DFT results

| crystal | system | theory | remark | highest harmonic wavenumber of the defect's atoms, with the host held [cm-1] | Bader charge of that F [e] |
|---|---|---|---|---|---|
| F_O in a-InGaZnO4 | charge -1, as a fluoride ion, with two electrons trapped near it, with F bonded to Ga at 1.93 Å, In at 2.22 Å | r²SCAN | a learned potential made the glass | 376 | -0.80 |